DFT results

* Ti2MnCo (P4/mmm): DFT-r2SCAN reflectance (450 nm) 59 %, reflectance (550 nm) 60 %, reflectance (633 nm) 59 %, reflectance (650 nm) 58 %
* NbRu2Pd (P4/mmm): DFT-r2SCAN reflectance (450 nm) 66 %, reflectance (550 nm) 66 %, reflectance (633 nm) 66 %, reflectance (650 nm) 66 %
* Ag₂Pd₅Sc (I4/mmm): DFT-r2SCAN reflectance (450 nm) 60 %, reflectance (550 nm) 57 %, reflectance (633 nm) 57 %, reflectance (650 nm) 57 %
* NiZn₂ (Cmcm): DFT-r2SCAN reflectance (450 nm) 44 %, reflectance (550 nm) 48 %, reflectance (633 nm) 57 %, reflectance (650 nm) 58 %
* Al₆Mg₂Pt (P3̄m1): DFT-r2SCAN reflectance (450 nm) 67 %, reflectance (550 nm) 68 %, reflectance (633 nm) 69 %, reflectance (650 nm) 69 %
* IrLa₆PtRh₂ (R3): DFT-r2SCAN reflectance (450 nm) 46 %, reflectance (550 nm) 44 %, reflectance (633 nm) 46 %, reflectance (650 nm) 47 %
* AgGaGe₂Sr (I4̄m2): DFT-r2SCAN reflectance (450 nm) 53 %, reflectance (550 nm) 55 %, reflectance (633 nm) 52 %, reflectance (650 nm) 51 %
* Sc2Rh4Ir2C (I4/mmm): DFT-r2SCAN reflectance (450 nm) 53 %, reflectance (550 nm) 55 %, reflectance (633 nm) 53 %, reflectance (650 nm) 53 %
* MgNiScZn (F4̄3m): DFT-r2SCAN reflectance (450 nm) 42 %, reflectance (550 nm) 42 %, reflectance (633 nm) 56 %, reflectance (650 nm) 57 %
* AuCa₄Pt (P4/mmm): DFT-r2SCAN reflectance (450 nm) 64 %, reflectance (550 nm) 77 %, reflectance (633 nm) 68 %, reflectance (650 nm) 67 %
* ordered Hf₀.₂₅Zr₀.₅Ti₀.₂₅ (I4̄m2): DFT-r2SCAN reflectance (450 nm) 53 %, reflectance (550 nm) 55 %, reflectance (633 nm) 58 %, reflectance (650 nm) 59 %
* Co₃InS₂Sn (R3̄m): DFT-r2SCAN reflectance (450 nm) 41 %, reflectance (550 nm) 41 %, reflectance (633 nm) 43 %, reflectance (650 nm) 44 %
* HfMoV₄ (F4̄3m): DFT-r2SCAN reflectance (450 nm) 60 %, reflectance (550 nm) 65 %, reflectance (633 nm) 65 %, reflectance (650 nm) 64 %
* B₂Ni₈V (C2/m): DFT-r2SCAN reflectance (450 nm) 60 %, reflectance (550 nm) 64 %, reflectance (633 nm) 66 %, reflectance (650 nm) 66 %
* AuSnZn₂ (Cm): DFT-r2SCAN reflectance (450 nm) 70 %, reflectance (550 nm) 72 %, reflectance (633 nm) 74 %, reflectance (650 nm) 74 %
* Ge₃OY₅ (P6₃/mcm): DFT-r2SCAN reflectance (450 nm) 42 %, reflectance (550 nm) 41 %, reflectance (633 nm) 39 %, reflectance (650 nm) 38 %